PET-OMAD-S (machine-learned potential) run on ZrPdSn [Pnma] finished: bulk modulus = 122 GPa
MGGAC run on Mn2Ga2Si [P-3m1], (0001) plane strained biaxially by -1% finished: DOS within ~0.2 eV of E_F = 0.435 states/eV per atom, spin polarization near E_F = -31.48 %, largest atomic spin magnetic moment = 2.484 μB
r2SCAN meta-GGA run on Ir5Ni [P4/mmm] finished: DOS within ~0.2 eV of E_F = 0.945 states/eV per atom
r2SCAN meta-GGA run on Ag3TeS3F [R3m] finished: bulk modulus = 41 GPa
DFT-LDA run on Cr3Sn [Pm-3n] finished: DOS within ~0.2 eV of E_F = 0.899 states/eV per atom, Hill shear modulus = 91.91 GPa, Hill Young's modulus E_H = 243.6 GPa, C11 = 354.1 GPa, C12 = 171.4 GPa, C44 = 92.31 GPa
DFT-LDA run on BaSrIn2P2 [P-3m1] finished: atomic volume = 27.7 Å^3/atom
rSCAN run on W3MoGe2Si6 [Pm], +1% uniaxial strain along [010] finished: DOS within ~0.4 eV of E_F = 0.125 states/eV per atom
N12-SX run on Sc3SbIn2F14 [Imm2] finished: calculated E_gap = 5.16 eV
GGA-PBEsol run on RbCrI3 [C2/m], without spin polarization finished: energy difference ΔE relative to the ferromagnetically initialised solution = 1299 meV per Cr atom
GGA-PBEsol run on Nb7Ni [Im-3m] finished: calculated E_gap = 0.00 eV
HSE06 hybrid DFT run on Mg2Al2O5 [P63/mmc] finished: calculated E_gap = 5.41 eV
rigid-ion Morse (force field) run on MgZn2O3 [P-3m1], (0001) plane strained biaxially by +0.8% finished: atomic volume = 9.3 Å^3/atom
GGA-PBEsol run on Li2ScInS4 [P2221] (remark: doubtful) finished: m_h* (harmonic average over directions) = 1.333 m₀
Stillinger-Weber (force field) run on Zn2SeTe [R3m], R3m atomic arrangement with 12% mixed pairs finished: atomic volume = 25.5 Å^3/atom
r2SCAN meta-GGA run on MoFeIr2 [P4/mmm] finished: C13 = 233.1 GPa, C33 = 554.4 GPa, C44 = 241.7 GPa, ν_VRH = 0.245, longitudinal sound velocity v_l (polycrystalline) = 6.135 km s⁻¹, speed of sound (shear waves, polycrystal) = 3.567 km s⁻¹
r2SCAN meta-GGA run on SrMnSb [P4/nmm], at p = 4.5 GPa finished: C13 = 39.36 GPa, C33 = 110.2 GPa, C44 = 26.26 GPa, largest atomic spin magnetic moment = 4.101 μB, ν_VRH = 0.274, longitudinal sound velocity v_l (polycrystalline) = 4.345 km s⁻¹
r2SCAN meta-GGA run on alpha-PbO2 [Pbcn], at p = 8 GPa (remark: doubtful: the gap is so narrow that the bands may be crossed or inverted) finished: calculated minimum direct band gap = 0.033 eV
DFT-LDA run on NiBiNO [P4/nmm] finished: DOS within ~0.2 eV of E_F = 0.282 states/eV per atom
HSE06+D3 run on ZrCl2 [Fmm2] finished: calculated E_gap = 1.40 eV
GFN1-xTB (tight binding) run on CoPtNi2Si4 [Pm], uniaxial strain ε = +1% along [100] (remark: doubtful: it relaxed to a cell whose proportions differ from the given one's by over 8%) finished: atomic volume = 14.0 Å^3/atom
r2SCAN meta-GGA run on CrPt2In [P4/mmm], +2.4% biaxial strain in the (001) plane, other dimensions held finished: total magnetic moment per atom = 0.00 Bohr magnetons per atom
r2SCAN meta-GGA run on La4N2O3 [C2/m], +0.8% biaxial strain in the (001) plane finished: E_strain = 0.927 meV/atom, average in-plane stress (tensile positive) = 1.092 GPa
GGA-PBEsol run on Mn2Co3Pt4Ni3 [P2/m] finished: smallest first-neighbour distance of nickel = 2.547 Å, longest Ni–X distance (X = first-shell neighbor) = 2.693 Å
HSE06 hybrid DFT run on KAlSe2 [I-42d] finished: density ρ = 3.199 g cm⁻³, nearest-neighbor distance averaged over all atoms = 2.612 Å, cell length a = 7.190 Å, unit-cell parameter c = 8.997 Å, average of the 4 shortest interatomic distances from the Al site = 2.394 Å